DFT results

Compound  Symmetry  System  Method  Remark  Result
a-In–Ga–Zn–O with cation ratio In:Ga:Zn = 5:1:6  -  O atom (bonded to 1 Ga and 3 Zn; 3.11 Å from the defect) at interstitial H (charge +1; as a hydroxyl; nearest metals Ga at 2.4 Å, In at 2.6 Å, Zn at 2.9 Å, In at 3.1 Å and In at 3.2 Å)  HSE06 on r²SCAN geometries  such values missed their lab check; a learned potential made the glass  C_Q(¹⁷O) 1.93 MHz
In-Ga-O in the amorphous phase (In:Ga at. ratio 2:1)  -  O atom (bonded to 4 In; 3.76 Å from the defect) at an O vacancy (charge 0; the missing O was bonded to 2 In and 1 Ga; nearest metals In at 1.7 Å, In at 1.9 Å, Ga at 2.0 Å, In at 3.6 Å and In at 3.8 Å)  r²SCAN  not checked against measurements; a learned potential made the glass; with the core hole its sign may differ  O 1s binding energy shift in the initial-state approximation, relative to the O mean in the pristine film 0.10 eV; initial-state contribution to the O 1s binding energy shift, referenced to the same atom with no defect present -0.03 eV
hydroxylated (001) face of monoclinic-phase HfO₂ bearing 7.6 bridging OH groups per square nanometer  -  O atom (in MoO2; bonded to Mo, and to Hf of the surface) of the adsorbed product of the step O-H* + O-MoO2Cl* → (O)2MoO2* + HCl (earlier: MoO2Cl2 binds at O-H and loses Cl as HCl), surface coverage 0.95 nm⁻²  r²SCAN ΔSCF on r²SCAN+rVV10 geometries  its lab check passed, but had no case like this; the product may have lower forms  O 1s core-level binding energy (CLBE, from the surface's pre-adsorption vacuum level, aligned to one measured peak) 535.61 eV; ΔBE(O 1s) vs. the substrate peak 0.31 eV; initial-state contribution to the O 1s core-level shift relative to the substrate peak 0.51 eV; core-hole screening contribution to the O 1s BE shift relative to the substrate signal -0.20 eV
β-Ga₂O₃  C2/m, no. 12  Au replacing Ga (Au_{Ga}), gallium site having 6 oxygen neighbours, mean distance 2.00 Å, excess of spin-up over spin-down worth 0 μB at charge 0 and 1 μB at charge -1  HISS + one-dimensional multiphonon theory with HSE06 coupling  such values missed their lab check badly, and real capture can be far faster  direct nonradiative multiphonon electron capture cross section at T = 300 K, initial charge state 0 1.2e-15 cm²